First-principles data

A dilute Ba solute in Hf2InC MAX phase (space group P63/mmc) was studied in r2SCAN meta-GGA (remark: it replaces In), where its ΔH_soln (at solute saturation) equals 2.32 eV and its change in volume on solute incorporation equals 9.9 Å³ per solute atom.

A dilute Sn solute in L12 MnNi3 (space group Pm-3m) was studied in r2SCAN meta-GGA (remark: it replaces Mn), where its ΔH_soln (at solute saturation) equals 0.21 eV and its change in volume on solute incorporation equals 5.8 Å³ per solute atom.

Al at infinite dilution in tetragonal SnO was studied in r2SCAN+rVV10 (remark: it replaces Sn), where its ΔH_soln (at solute saturation) equals 2.62 eV, its change in volume on solute incorporation equals -8.0 Å³ per solute atom and its strongest solute–vacancy binding energy among neighboring sites equals 0.99 eV.

A dilute Rh solute in Ta4C3N (space group Pm-3m) was studied in r2SCAN meta-GGA (remark: it replaces Ta), where its ΔH_soln (at solute saturation) equals 2.19 eV and its change in volume on solute incorporation equals 0.9 Å³ per solute atom.

Ga at infinite dilution in orthorhombic Pd2Y3Si3 (space group #63) was studied in r2SCAN meta-GGA (remark: it replaces Si), where its ΔH_soln (at solute saturation) equals 0.11 eV and its change in volume on solute incorporation equals 3.3 Å³ per solute atom.

Within r2SCAN meta-GGA, Te at infinite dilution in zeta-Fe2N-type W2C (remark: it replaces W) is found to have a ΔH_soln (at solute saturation) of 5.77 eV and a change in volume on solute incorporation of 9.0 Å³ per solute atom.

Dilute Hf_{Ti} in tetragonal Ti2CN (space group #123) was studied in r2SCAN meta-GGA, where its ΔH_soln (at solute saturation) equals 0.30 eV and its change in volume on solute incorporation equals 5.1 Å³ per solute atom.

Within r2SCAN meta-GGA, Ru at infinite dilution in orthorhombic Ti4GeSi7 (space group #24) (remark: it replaces Ti) is found to have a ΔH_soln (at solute saturation) of 0.56 eV and a change in volume on solute incorporation of -5.7 Å³ per solute atom.

A dilute S solute in FeAl (space group P4/mmm) was studied in r2SCAN meta-GGA (remark: it replaces Fe), where its ΔH_soln (at solute saturation) equals 3.17 eV and its change in volume on solute incorporation equals 5.5 Å³ per solute atom.

Within r2SCAN meta-GGA, Ba at infinite dilution in hexagonal Mn2Ge (space group #194) (remark: it replaces Mn) is found to have a ΔH_soln (at solute saturation) of 4.83 eV and a change in volume on solute incorporation of 35.1 Å³ per solute atom.

A dilute Al solute in L10 NiCu (space group P4/mmm) was studied in r2SCAN meta-GGA (remark: it replaces Cu), where its ΔH_soln (at solute saturation) equals -0.06 eV and its change in volume on solute incorporation equals 1.3 Å³ per solute atom.

Al at infinite dilution in orthorhombic Pd2NiTe2 (space group #72) was studied in r2SCAN meta-GGA (remark: it replaces Te), where its ΔH_soln (at solute saturation) equals 0.96 eV and its change in volume on solute incorporation equals -8.0 Å³ per solute atom.

Within r2SCAN meta-GGA, a dilute Fe solute in Zr3Zn3N (space group Fd-3m) (remark: it replaces Zn) is found to have a ΔH_soln (at solute saturation) of 0.42 eV, a change in volume on solute incorporation of -0.6 Å³ per solute atom and a solute magnetic moment of 2.8 Bohr magnetons.

A dilute Ga solute in In4Sb3As (space group P-43m) was studied in r2SCAN+rVV10 (remark: it replaces In), where its ΔH_soln (at solute saturation) equals 0.22 eV and its change in volume on solute incorporation equals -13.0 Å³ per solute atom.

A dilute Mn solute in AuSn2 (space group Pbca) was studied in r2SCAN meta-GGA (remark: it replaces Au), where its ΔH_soln (at solute saturation) equals 0.92 eV, its change in volume on solute incorporation equals -3.9 Å³ per solute atom and its solute magnetic moment equals 3.5 Bohr magnetons.

Mo at infinite dilution in tetragonal NbTiN2 (space group #123) was studied in r2SCAN meta-GGA (remark: it replaces Nb), where its ΔH_soln (at solute saturation) equals 0.02 eV and its change in volume on solute incorporation equals -1.2 Å³ per solute atom.

Within r2SCAN meta-GGA, V at infinite dilution in cubic Co3ScC (space group #221) (remark: it replaces Co) is found to have a ΔH_soln (at solute saturation) of 0.82 eV, a change in volume on solute incorporation of 3.9 Å³ per solute atom and a solute magnetic moment of 1.0 Bohr magnetons.

Within r2SCAN meta-GGA, V at infinite dilution in tetragonal Ir3Si (space group #140) (remark: it replaces Si) is found to have a ΔH_soln (at solute saturation) of 0.44 eV and a change in volume on solute incorporation of 1.4 Å³ per solute atom.

Al at infinite dilution in trigonal Ti6O (space group #163) was studied in r2SCAN meta-GGA (remark: it replaces Ti), where its ΔH_soln (at solute saturation) equals 0.98 eV and its change in volume on solute incorporation equals -1.3 Å³ per solute atom.

Si at infinite dilution in rhombohedral Sn3Sr (space group #166) was studied in r2SCAN meta-GGA (remark: it replaces Sn), where its ΔH_soln (at solute saturation) equals 0.72 eV and its change in volume on solute incorporation equals -7.3 Å³ per solute atom.

Si at infinite dilution in cubic TaN was studied in r2SCAN meta-GGA (remark: it replaces Ta), where its ΔH_soln (at solute saturation) equals 0.75 eV and its change in volume on solute incorporation equals -5.0 Å³ per solute atom.

Mn at infinite dilution in orthorhombic Bi3Ni (space group #62) was studied in r2SCAN+rVV10 (remark: it replaces Bi), where its ΔH_soln (at solute saturation) equals 0.92 eV, its change in volume on solute incorporation equals -4.4 Å³ per solute atom and its solute magnetic moment equals 4.2 Bohr magnetons.

Within r2SCAN meta-GGA, a dilute Sn solute in L10 FePt (space group P4/mmm) (remark: it replaces Fe) is found to have a ΔH_soln (at solute saturation) of 0.58 eV and a change in volume on solute incorporation of 7.9 Å³ per solute atom.

Ge at infinite dilution in orthorhombic WTe2 was studied in r2SCAN+rVV10 (remark: it replaces Te), where its ΔH_soln (at solute saturation) equals 0.66 eV and its change in volume on solute incorporation equals 1.1 Å³ per solute atom.